SnCl2(NH2)⁻ + Cl dissociation channel of electron attachment to an isolated SnCl3(NH2) molecule
functional: CCSD(T)//ωB97X-D3(BJ)
remark: not checked against measurements
thermochemical threshold at 0 K: 0.19 eV

gas-phase reaction e + In(SiH3)3 → SiH3⁺ + In(SiH3)2 + 2e
functional: PBE0-D3(BJ)//ωB97X-D3(BJ)
remark: not checked against measurements
thermochemical threshold at 0 K: 10.75 eV

silicon, diffusion of interstitial chromium, path: the lowest for long-range travel, charge +1
functional: HSE
remark: the same calculation in r2SCAN missed its lab check
volume of migration, defined as +∂E_m/∂p: 5.5 Å3
biaxial strain sensitivity of the activation energy for migration, (001) plane, tension positive: -42 meV/%
minimum strain derivative of the migration barrier over orientations, uniaxial stress along [110] (tensile strain positive): -37 meV/%
(∂E_m/∂ε)_max over orientations, uniaxial stress along [110], tension positive: -2 meV/%

hydroxylated α-Al2O3(1-102) (4.1 terminal OH/nm², 4.1 bridging OH/nm²), band of the O-H stretch of OH bonded to Al (5 modes per cell), in-plane cell area of 1.2 nm²
functional: rev-vdW-DF2
mean bond length ⟨r⟩ of the stretching bonds: 0.969 Å

copper in No. 225, free-standing (100) slab, 5.01 nm thick,, [011] transport, 28 ML slab, 300 K
functional: r²SCAN
remark: not checked against measurements
ballistic electrical conductance per unit transverse length: 75.5 G₀/nm
conductance per unit cross-section in the ballistic limit: 1.17 ×10¹⁵ S/m²
area-normalized ballistic conductance relative to bulk: 0.995
conductivity relative to bulk at the same constant relaxation time: 0.965

gas-phase reaction MgCp(CF3) → MgCp + CF3
functional: r2SCAN-D4//PBE0-D3(BJ)
remark: not checked against measurements
BDE_298: 260.5 kJ mol⁻¹

wurtzite-structure AlN containing 8.33 at.% zinc and 8.33 at.% titanium relative to total cations, (0001) film, +1% epitaxial strain, one Al40Zn4Ti4N48 SQS supercell, single-domain state
functional: GGA-PBEsol
remark: not checked against measurements
piezoelectric constant e33: 2.10 C/m2
piezoelectric constant e31: -0.57 C/m2
piezoelectric constant e15: -0.22 C/m2
clamped-film piezoelectric coefficient e31,f: -1.44 C/m2

cyclo[CH(CH2CH3)CH2CH2CH2CH2] adsorbed on Si-terminated CoSi2(111)
functional: rev-vdW-DF2
remark: this method missed its lab check
chemisorption or physisorption energy (negative if bound): -0.54 eV
reaction energy of formation from gaseous CH4 and gaseous H2: 4.09 eV